Calculated properties

When Ge6O (space group P-31m) is calculated with GGA-PBEsol (remark: without LO-TO splitting), the highest optical phonon frequency at Γ is 172 1/cm. We ran SevenNet-l3i5 (machine-learned potential) on La2ScGaO6 (space group C2/m) (remark: without LO-TO splitting) and found that its highest optical phonon frequency at Γ is 678 1/cm. We ran SOGGA11 on Sr2Mn3Bi2O2 (space group I4/mmm) (spin-polarized, FM) and found that its D(E) averaged from about 0.4 eV below to about 0.4 eV above E_F is 0.555 states/eV per atom, its spin polarization near E_F is -7.78 % and its maximum site-projected spin moment is 3.812 Bohr magnetons. We ran r2SCAN+rVV10 on Nb2Sn3Te10 (space group P-3m1) and found that its D(E) averaged from about 0.4 eV below to about 0.4 eV above E_F is 0.520 states/eV per atom.